Computed values

amorphous In-Ga-Zn-O (In:Ga:Zn = 5:1:6), O atom (bonded to 1 In, 1 Ga and 2 Zn at 1.89 to 2.27 Å), sample 6, generated by quenching, no defect introduced
functional: LAK on r2SCAN geometries
remark: such values missed their lab check; a learned potential made the glass
quadrupole coupling C_Q of ¹⁷O: -2.56 MHz

In-Zn-O in the amorphous phase (In:Zn at. ratio 5:1), O atom (bonded to 4 In; 2.70 Å from the defect) at interstitial H (charge -1; as H on metal; nearest metals In at 1.8 Å, In at 1.9 Å, Zn at 2.2 Å, Zn at 3.5 Å and In at 3.5 Å)
functional: HSE06 on r2SCAN geometries
remark: such values missed their lab check; a learned potential made the glass; usually not the lowest form at this charge
quadrupole coupling C_Q of ¹⁷O: 3.34 MHz

amorphous In-Ga-Zn-O (In:Ga:Zn = 3:2:1), O atom (bonded to 4 In; 3.24 Å from the defect) at interstitial H (charge -1; as H on metal; nearest metals In at 1.8 Å, Zn at 2.1 Å, Ga at 2.7 Å, Zn at 3.1 Å and Ga at 3.5 Å)
functional: DFT-r2SCAN
remark: such values missed their lab check; a learned potential made the glass; usually not the lowest form at this charge
quadrupole coupling C_Q of ¹⁷O: -1.73 MHz
field-gradient asymmetry η: 0.48

In-Zn-O in the amorphous phase (In:Zn at. ratio 1:3), O atom (of a hydroxyl; neighbours Zn at 2.01 Å (which has 4 O), In at 2.10 Å (5 O), In at 2.54 Å (6 O); H at 0.997 Å; 1.0 Å from the defect) at interstitial H (charge +1; as a hydroxyl; nearest metals Zn at 2.3 Å, Zn at 2.5 Å, In at 2.8 Å, In at 2.8 Å and In at 3.0 Å)
functional: LAK on r2SCAN geometries
remark: such values missed their lab check; a learned potential made the glass; includes a lasting rearrangement of the glass
quadrupole coupling C_Q of ¹⁷O: -4.70 MHz
field-gradient asymmetry η: 0.46

amorphous In-Ga-Zn-O (In:Ga:Zn = 2:3:1), O atom (bonded to 1 In and 2 Ga; 2.60 Å from the defect) at an O vacancy with one H 2.1 Å away (charge -1; as H on metal; the missing O was bonded to 1 In and 2 Ga; the metals nearest to the vacant site are Ga at 1.6 Å, Ga at 1.6 Å, In at 2.3 Å, Ga at 3.5 Å and Ga at 3.8 Å)
functional: LAK on r2SCAN geometries
remark: such values missed their lab check; a learned potential made the glass; metals trap two of the electrons, and in HSE06 such forms are almost never as stable as charge +1
quadrupole coupling C_Q of ¹⁷O: 4.51 MHz

amorphous In-Zn oxide (In:Zn = 2:1), O atom (bonded to 3 In and 1 Zn; 2.75 Å from the defect) at an O vacancy with one H 3.8 Å away (charge -1; as H on metal; the missing O was bonded to 3 In and 1 Zn; the metals nearest to the vacant site are Zn at 1.8 Å, In at 1.8 Å, In at 2.2 Å, Zn at 2.9 Å and In at 3.2 Å)
functional: DFT-r2SCAN
remark: such values missed their lab check; a learned potential made the glass; it may ionize in a larger cell; metals trap two of the electrons, and in HSE06 such forms are almost never as stable as charge +1
quadrupole coupling C_Q of ¹⁷O: -1.83 MHz
field-gradient asymmetry η: 0.71

In-Ga-O in the amorphous phase (In:Ga at. ratio 1:1), O atom (bonded to 1 In and 2 Ga; 2.60 Å from the defect) at an O vacancy with one H 2.1 Å away (charge -1; as H on metal; the missing O was bonded to 2 In and 1 Ga; the metals nearest to the vacant site are Ga at 1.6 Å, In at 2.0 Å, In at 2.2 Å, In at 3.7 Å and Ga at 3.7 Å)
functional: LAK on r2SCAN geometries
remark: such values missed their lab check; a learned potential made the glass; it may ionize in a larger cell; metals trap two of the electrons, and in HSE06 such forms are almost never as stable as charge +1
quadrupole coupling C_Q of ¹⁷O: 5.39 MHz

amorphous In-Ga-Zn oxide (In:Ga:Zn = 1:3:6), O atom (bonded to 1 Ga and 2 Zn at 1.83 to 1.93 Å), defect-free, quenched sample 7
functional: LAK on r2SCAN geometries
remark: such values missed their lab check; a learned potential made the glass
quadrupole coupling C_Q of ¹⁷O: 3.79 MHz

non-crystalline InGaZnO4 formed by cooling at 3 kelvin per picosecond, O atom (bonded to 1 In, 1 Ga and 2 Zn; to 2 In, 1 Ga and 1 Zn without the defect; 3.65 Å from the defect) at an O vacancy (charge +2; the missing O was bonded to 2 In and 1 Ga; nearest metals In at 2.0 Å, Ga at 2.1 Å, Ga at 2.5 Å, In at 2.7 Å and Ga at 3.3 Å)
functional: LAK on r2SCAN geometries
remark: such values missed their lab check; a learned potential made the glass
quadrupole coupling C_Q of ¹⁷O: 3.18 MHz

amorphous In-Ga-Zn-O (In:Ga:Zn = 5:1:3), O atom (bonded to 3 In and 1 Zn at 1.98 to 2.27 Å), sample 6, generated by quenching, no defect introduced
functional: LAK on r2SCAN geometries
remark: such values missed their lab check; a learned potential made the glass
quadrupole coupling C_Q of ¹⁷O: -2.21 MHz

Ga-Zn-O in the amorphous phase (Ga:Zn at. ratio 5:1), O atom (bonded to 2 Ga and 1 Zn; 3.12 Å from the defect) at interstitial H (charge -1; as H on metal; nearest metals Ga at 1.5 Å, Zn at 2.2 Å, Ga at 2.7 Å, Ga at 3.0 Å and Ga at 3.3 Å)
functional: DFT-r2SCAN
remark: such values missed their lab check; a learned potential made the glass; usually not the lowest form at this charge; includes a lasting rearrangement of the glass
quadrupole coupling C_Q of ¹⁷O: 4.72 MHz
field-gradient asymmetry η: 0.24

In-Ga-O in the amorphous phase (In:Ga at. ratio 1:2), O atom (bonded to 3 Ga at 1.90 to 1.93 Å), sample 5, generated by quenching, no defect introduced
functional: r2SCAN with semicore states
remark: such values missed their lab check; a learned potential made the glass
quadrupole coupling C_Q of ¹⁷O: 3.84 MHz

amorphous In-Ga-Zn-O (In:Ga:Zn = 3:1:1), O atom (bonded to 2 In and 1 Zn; 3.66 Å from the defect) at an O vacancy holding one H (charge -1; as H on metal; the missing O was bonded to 3 In and 1 Zn; nearest metals In at 2.0 Å, Zn at 2.2 Å, In at 2.3 Å, In at 2.3 Å and Ga at 3.0 Å)
functional: LAK on r2SCAN geometries
remark: such values missed their lab check; a learned potential made the glass; it may ionize in a larger cell; metals trap two of the electrons, and in HSE06 such forms are almost never as stable as charge +1; includes a lasting rearrangement of the glass
quadrupole coupling C_Q of ¹⁷O: 5.53 MHz

In-Zn-O in the amorphous phase (In:Zn at. ratio 1:2), O atom (bonded to 1 In and 3 Zn; 3.77 Å from the defect) at an O vacancy (charge 0; the missing O was bonded to 2 In and 2 Zn; nearest metals In at 1.8 Å, Zn at 1.8 Å, Zn at 2.5 Å, In at 2.7 Å and Zn at 3.1 Å)
functional: DFT-r2SCAN
remark: such values missed their lab check; a learned potential made the glass
quadrupole coupling C_Q of ¹⁷O: -0.99 MHz
field-gradient asymmetry η: 0.35

amorphous In-Ga-Zn-O (In:Ga:Zn = 1:4:1), O atom (bonded to 1 In and 2 Ga at 1.81 to 2.08 Å), sample 6, generated by quenching, no defect introduced
functional: LAK on r2SCAN geometries
remark: such values missed their lab check; a learned potential made the glass
quadrupole coupling C_Q of ¹⁷O: 4.09 MHz

Ga-Zn-O in the amorphous phase (Ga:Zn at. ratio 1:1), O atom (bonded to 3 Ga; to 2 Ga and 1 Zn without the defect; 3.98 Å from the defect) at an O vacancy (charge +2; the missing O was bonded to 2 Ga and 1 Zn; nearest metals Zn at 1.6 Å, Ga at 2.2 Å, Ga at 2.6 Å, Zn at 3.2 Å and Ga at 3.3 Å)
functional: LAK on r2SCAN geometries
remark: such values missed their lab check; a learned potential made the glass; includes a lasting rearrangement of the glass
quadrupole coupling C_Q of ¹⁷O: 4.49 MHz

In-Zn-O in the amorphous phase (In:Zn at. ratio 1:1), O atom (bonded to 4 Zn; 3.64 Å from the defect) at interstitial H (charge +1; as a hydroxyl; nearest metals Zn at 2.5 Å, Zn at 2.5 Å, In at 2.6 Å, Zn at 2.9 Å and Zn at 2.9 Å)
functional: LAK on r2SCAN geometries
remark: such values missed their lab check; a learned potential made the glass
quadrupole coupling C_Q of ¹⁷O: 2.18 MHz

amorphous In-Ga-Zn-O (In:Ga:Zn = 3:1:2), O atom (bonded to 1 In and 2 Ga; 2.84 Å from the defect) at an O vacancy holding two H (charge +2; as one H on metal and a hydroxyl; the missing O was bonded to 4 In; nearest metals In at 2.1 Å, In at 2.3 Å, In at 2.3 Å, In at 2.6 Å and Ga at 3.5 Å)
functional: DFT-r2SCAN
remark: such values missed their lab check; a learned potential made the glass
quadrupole coupling C_Q of ¹⁷O: 4.93 MHz
field-gradient asymmetry η: 0.29

amorphous In-Ga-Zn-O (In:Ga:Zn = 1:1:4), O atom (bonded to 1 In and 3 Zn; 3.34 Å from the defect) at an O vacancy with one H 4.2 Å away (charge -1; as H on metal; the missing O was bonded to 4 Zn; the metals nearest to the vacant site are Zn at 1.5 Å, Zn at 1.7 Å, In at 2.1 Å, Zn at 2.7 Å and Zn at 3.3 Å)
functional: LAK on r2SCAN geometries
remark: such values missed their lab check; a learned potential made the glass; it may ionize in a larger cell; metals trap two of the electrons, and in HSE06 such forms are almost never as stable as charge +1
quadrupole coupling C_Q of ¹⁷O: 2.78 MHz

In-Zn-O in the amorphous phase (In:Zn at. ratio 1:5), O atom (bonded to 4 Zn; 2.39 Å from the defect) at interstitial H (charge -1; as H on metal; nearest metals Zn at 1.7 Å, Zn at 1.8 Å, Zn at 2.2 Å, Zn at 2.7 Å and Zn at 2.7 Å)
functional: HSE06 on r2SCAN geometries
remark: such values missed their lab check; a learned potential made the glass; usually not the lowest form at this charge
quadrupole coupling C_Q of ¹⁷O: -1.54 MHz

amorphous In-Ga-Zn-O (In:Ga:Zn = 1:2:1), O atom (bonded to 2 Ga and 1 Zn; 3.17 Å from the defect) at an O vacancy holding two H (charge +2; as one H on metal and a hydroxyl; the missing O was bonded to 1 In, 1 Ga and 1 Zn; nearest metals Zn at 1.9 Å, Ga at 2.1 Å, In at 2.9 Å, Ga at 3.3 Å and Ga at 3.3 Å)
functional: DFT-r2SCAN
remark: such values missed their lab check; a learned potential made the glass
quadrupole coupling C_Q of ¹⁷O: 5.11 MHz
field-gradient asymmetry η: 0.05

Ga-Zn-O in the amorphous phase (Ga:Zn at. ratio 2:1), O atom (bonded to 2 Ga and 1 Zn; 3.20 Å from the defect) at an O vacancy (charge +2; the missing O was bonded to 2 Ga and 1 Zn; nearest metals Zn at 2.6 Å, Zn at 3.0 Å, Ga at 3.1 Å, Ga at 3.2 Å and Ga at 3.6 Å)
functional: DFT-r2SCAN
remark: such values missed their lab check; a learned potential made the glass
quadrupole coupling C_Q of ¹⁷O: 5.69 MHz
field-gradient asymmetry η: 0.52

Ga-Zn-O in the amorphous phase (Ga:Zn at. ratio 1:5), O atom (bonded to 4 Zn; 3.48 Å from the defect) at interstitial H (charge +1; as a hydroxyl; nearest metals Zn at 2.5 Å, Zn at 2.5 Å, Zn at 2.6 Å, Zn at 2.8 Å and Zn at 2.9 Å)
functional: LAK on r2SCAN geometries
remark: such values missed their lab check; a learned potential made the glass; includes a lasting rearrangement of the glass
quadrupole coupling C_Q of ¹⁷O: 2.02 MHz

In-Ga-O in the amorphous phase (In:Ga at. ratio 1:5), O atom (bonded to 3 Ga; 3.13 Å from the defect) at interstitial H (charge -1; as H on metal; nearest metals Ga at 1.6 Å, Ga at 1.9 Å, Ga at 2.6 Å, Ga at 2.9 Å and Ga at 3.0 Å)
functional: LAK on r2SCAN geometries
remark: such values missed their lab check; a learned potential made the glass; usually not the lowest form at this charge
quadrupole coupling C_Q of ¹⁷O: 6.13 MHz